RPBE ΔSCF on r2SCAN+rVV10 geometries gives a C atom (in C5H7O2; bonded to H and 2 C, and to Ir of the surface) of the adsorbed product of the step Cu(acac)2 → Cu(acac)* + acac* on bare Ir(111) (coverage 0.98 per nm²) (remark: its lab check passed, but had no case like this; the product may have lower forms) a C 1s binding energy (referenced to the Fermi level, calibrated to one measured line) of 284.20 eV.
PBEsol ΔSCF on r2SCAN+rVV10 geometries predicts that a C atom (bonded to H, 2 C and Ru; one of 4 alike) of intact adsorbed (2,4-dimethylpentadienyl)(ethylcyclopentadienyl)ruthenium on clean Mo(110) (coverage = 0.89/nm2) (remark: its lab check passed, but had no case like this; partly dissociated, with a bond stretched by over 18%; a charge-transfer final state, so the main line may lie higher) has a C 1s binding energy (referenced to the Fermi level, calibrated to one measured line) of 284.74 eV.
r2SCAN ΔSCF on r2SCAN+rVV10 geometries gives a C atom (in CH3Ga; bonded to 3 H and Ga) of reacted GaMe3 (split into CH3Ga (on Ga and N) and 2 × CH3 (on Ga)) on clean GaN(10-10) surface (coverage = 1.01/nm2) (remark: its lab check passed, but had no case like this; other products may be lower) a C 1s BE (vs. E_vac of the adsorbate-free surface, one-point calibration to experiment) of 289.76 eV.
HSE06 ΔSCF on r2SCAN+rVV10 geometries predicts that a C atom (bonded to 2 H, O and C; one of 4 alike) of intact adsorbed Si(OEt)4 on bare Ge(100), with buckled dimers (p(2×2)) (coverage 0.78 per nm²) (remark: its lab check passed, but had no case like this) has a C 1s BE (vs. E_vac of the adsorbate-free surface, one-point calibration to experiment) of 291.79 eV.
HSE06 ΔSCF on r2SCAN+rVV10 geometries gives a C atom (bonded to 2 H, O and C; one of 4 alike) of intact adsorbed Hf(OEt)4 on CH3-terminated amorphous SiO2 (4.1 Si-CH3 nm⁻²) (coverage = 0.34/nm2) (remark: its lab check passed, but had no case like this; one small patch, and a learned potential made the glass) a C 1s BE (vs. E_vac of the adsorbate-free surface, one-point calibration to experiment) of 290.96 eV.
PBEsol ΔSCF on r2SCAN+rVV10 geometries gives a C atom (in C11H25HfN3; bonded to H, 2 C and Hf; one of 5 alike) of reacted HfCp(NMe2)3 (turned into C11H25HfN3 (with H2 from the slab, on O)) on hydroxylated β-Ga2O3(010), with 5.8 terminal OH and 5.8 bridging OH per nm² (coverage 0.73 per nm²) (remark: its lab check passed, but had no case like this; other products may be lower) a C 1s BE (vs. E_vac of the adsorbate-free surface, one-point calibration to experiment) of 289.97 eV.
PBEsol ΔSCF on r2SCAN+rVV10 geometries gives a C atom (in C3H9Si; bonded to 3 H and Si, and to Ti of the surface) of reacted SiMe3(OMe) (split into C3H9Si (on Si and Ti) and CH3O (on Ti)) on bare, unpassivated (001) surface of the C54 polymorph of TiSi2 (coverage = 0.64/nm2) (remark: its lab check passed, but had no case like this; the thin slab distorts; the surface is metastable, as it has a lower form; other products may be lower) a C 1s binding energy (referenced to the Fermi level, calibrated to one measured line) of 284.50 eV.
r2SCAN ΔSCF on r2SCAN+rVV10 geometries gives a C atom (bonded to 3 H and O) of intact adsorbed Hf(MeCp)2Me(OMe) on OH-terminated amorphous Al2O3 (7.2 OH nm⁻²) (coverage = 0.45/nm2) (remark: its lab check passed, but had no case like this; one small patch, and a learned potential made the glass; the surface is metastable, as it has a lower form; a bond of the surface opens) a C 1s BE (vs. E_vac of the adsorbate-free surface, one-point calibration to experiment) of 291.43 eV.
HSE06 ΔSCF on r2SCAN+rVV10 geometries predicts that a C atom (bonded to 3 H and N; one of 6 alike) of intact adsorbed HfCp(NMe2)3 on clean Si0.5Ge0.5(100)-p(2×2) with buckled dimers (coverage = 0.82/nm2) (remark: its lab check passed, but had no case like this; one random arrangement of the alloy; partly dissociated, with a bond stretched by over 18%; at best metastable, as a reacted form is lower) has a C 1s BE (vs. E_vac of the adsorbate-free surface, one-point calibration to experiment) of 290.06 eV.
PBEsol ΔSCF on r2SCAN+rVV10 geometries gives a C atom (in C12H33HfN4; bonded to 2 H, N and C; C-N 1.45 Å, C-C 1.52 Å; one of 3 alike) of reacted Hf(NEtMe)4 (turned into C12H33HfN4 (with H from the slab, on O)) on OH-terminated amorphous HfO2 (6.7 OH nm⁻²) (coverage = 0.42/nm2) (remark: its lab check passed, but had no case like this; one small patch, and a learned potential made the glass; other products may be lower) a C 1s BE (vs. E_vac of the adsorbate-free surface, one-point calibration to experiment) of 289.93 eV.
r2SCAN ΔSCF on r2SCAN+rVV10 geometries predicts that a C atom (in C12H29N3Ta; bonded to 3 H and C; one of 7 alike) of the adsorbed product of the step O-H* + Ta(NtBu)(NEt2)3 → O-Ta(NtBu)(NEt2)2* + HNEt2 on hydroxyl-covered monoclinic ZrO2(-111) with a bridging OH density of 4.5 × 10¹⁴ cm⁻² (coverage = 0.75/nm2) (remark: its lab check passed, but had no case like this; the product may have lower forms) has a C 1s BE (vs. E_vac of the adsorbate-free surface, one-point calibration to experiment) of 289.27 eV.
r2SCAN ΔSCF on r2SCAN+rVV10 geometries predicts that a C atom (bonded to 2 H, C and Al; C-C 1.53 Å, C-Al 2.03 Å) of intact adsorbed AlEt3 on clean Co(0001) (coverage = 1.19/nm2) (remark: its lab check passed, but had no case like this; partly dissociated, with a bond stretched by over 18%; at best metastable, as a reacted form is lower) has a C 1s binding energy (referenced to the Fermi level, calibrated to one measured line) of 283.18 eV.
PBEsol ΔSCF on r2SCAN+rVV10 geometries predicts that a C atom (in a molecule with no bond to the surface; bonded to 3 H and C; one of 3 alike) of intact adsorbed (2,4-dimethylpentadienyl)(ethylcyclopentadienyl)ruthenium on β-Si3N4(0001) surface with 6.0 NH2 and 6.0 NH groups per nm² (coverage = 0.67/nm2) (remark: its lab check passed, but had no case like this) has a C 1s BE (vs. E_vac of the adsorbate-free surface, one-point calibration to experiment) of 289.75 eV.
r2SCAN ΔSCF on r2SCAN+rVV10 geometries gives a C atom (bonded to H, N and 2 C; one of 2 alike) of intact adsorbed SiH3(NiPr2) on clean anatase TiO2(101) (coverage = 0.86/nm2) (remark: its lab check passed, but had no case like this) a C 1s BE (vs. E_vac of the adsorbate-free surface, one-point calibration to experiment) of 291.09 eV.
r2SCAN ΔSCF on r2SCAN+rVV10 geometries gives a C atom (bonded to O and Ru, and to Cu of the surface; one of 2 alike) of intact adsorbed RuCpEt(CO)2 on clean Cu(111) (coverage = 1.14/nm2) (remark: its lab check passed, but had no case like this) a C 1s binding energy (referenced to the Fermi level, calibrated to one measured line) of 285.94 eV.
HSE06 ΔSCF on r2SCAN+rVV10 geometries gives a C atom (in C2H6In; bonded to 3 H and In; one of 2 alike) of the adsorbed product of the step O-H* + InMe3 → O-InMe2* + CH4 on hydroxylated hexagonal La2O3(0001) surface at a coverage of 10.0 OH nm⁻² (coverage = 0.83/nm2) (remark: its lab check passed, but had no case like this; one of several forms of this termination; the surface is metastable, as it has a lower form; the product may have lower forms; a little less sure, as it converged slowly) a C 1s BE (vs. E_vac of the adsorbate-free surface, one-point calibration to experiment) of 288.06 eV.
PBEsol ΔSCF on r2SCAN+rVV10 geometries predicts that a C atom (in C2H5; bonded to 3 H and C) of the adsorbed product of the step ZnEt2 → ZnEt* + Et* on clean AlN(10-10) surface (coverage = 1.08/nm2) (remark: its lab check passed, but had no case like this; the product may have lower forms) has a C 1s BE (vs. E_vac of the adsorbate-free surface, one-point calibration to experiment) of 289.52 eV.
PBEsol ΔSCF on r2SCAN+rVV10 geometries gives a C atom (bonded to 3 H and Al, and to W of the surface) of intact adsorbed AlMe2Cl on clean W(110) (coverage = 0.88/nm2) (remark: its lab check passed, but had no case like this; at best metastable, as a reacted form is lower) a C 1s binding energy (referenced to the Fermi level, calibrated to one measured line) of 283.45 eV.
PBEsol ΔSCF on r2SCAN+rVV10 geometries predicts that a C atom (in C2H6N; bonded to 3 H and N; one of 2 alike) of the adsorbed product of the step Zr(NMe2)4 → Zr(NMe2)3* + NMe2* on clean TiN(100) surface (coverage = 0.86/nm2) (remark: its lab check passed, but had no case like this; the program warned about the relaxation's electronic state; the product may have lower forms; the hole is probably overscreened in this small cell) has a C 1s binding energy (referenced to the Fermi level, calibrated to one measured line) of 285.99 eV.
HSE06 ΔSCF on r2SCAN+rVV10 geometries gives a C atom (in C10H10Ni; bonded to H and 2 C, and to Si of the surface; one of 2 alike) of reacted NiCp2 (inserted into a surface Si-Si bond) on Si(100)-(2×1) slab with one OH at the same end of every dimer in a row and one H at the opposite end (coverage = 0.85/nm2) (remark: its lab check passed, but had no case like this; the surface is metastable, as it has a lower form; other products may be lower) a C 1s BE (vs. E_vac of the adsorbate-free surface, one-point calibration to experiment) of 288.75 eV.
PBEsol ΔSCF on r2SCAN+rVV10 geometries predicts that a C atom (in C2H6InO3; bonded to 3 H and In) of the adsorbed product of the step O-InMe2* + O3 → O-InMe(CH2-OOOH)* (earlier: InMe3 binds at O-H and loses Me as CH4) on hydroxylated bixbyite In2O3(111), with 3.4 bridging OH per nm² (coverage 0.56 per nm²) (remark: its lab check passed, but had no case like this; the product may have lower forms) has a C 1s BE (vs. E_vac of the adsorbate-free surface, one-point calibration to experiment) of 288.88 eV.
PBEsol ΔSCF on r2SCAN+rVV10 geometries gives a C atom (in C8H26HfN4; bonded to 3 H and N; C-N 1.45 Å; one of 7 alike) of reacted Hf(NMe2)4 (turned into C8H26HfN4 (with H2 from the slab, on O)) on OH-terminated amorphous Ta2O5 (4.7 OH nm⁻²) (coverage = 0.79/nm2) (remark: its lab check passed, but had no case like this; one small patch, and a learned potential made the glass; the surface is metastable, as it has a lower form; other products may be lower) a C 1s BE (vs. E_vac of the adsorbate-free surface, one-point calibration to experiment) of 290.76 eV.
r2SCAN ΔSCF on r2SCAN+rVV10 geometries predicts that a C atom (bonded to 3 F and C; one of 2 alike) of intact adsorbed hexafluoroacetylacetone (enol) on fluorinated ZnO(10-10) (wurtzite) with F at 11.9 per nm² (coverage = 0.75/nm2) (remark: its lab check passed, but had no case like this; the surface is metastable, as it has a lower form; at best metastable, as a reacted form is lower; a bond of the surface opens) has a C 1s BE (vs. E_vac of the adsorbate-free surface, one-point calibration to experiment) of 298.99 eV.
r2SCAN ΔSCF on r2SCAN+rVV10 geometries gives a C atom (bonded to 3 H, and to 3 Rh of the surface) of intact adsorbed CH3 on clean Rh(111) (coverage = 1.01/nm2) a C 1s binding energy (referenced to the Fermi level, calibrated to one measured line) of 284.02 eV.